DFT results

At the SCAN+rVV10 level, WTaGe$_2$Si$_2$ (#12) (external pressure of 2.5 GPa) shows a density of states within about 0.2 eV of the Fermi energy of 0.225 states/eV per atom.

According to HSEsol, InCu$_3$AuAg (#156) has a density of states within about 0.2 eV of the Fermi energy of 0.232 states/eV per atom.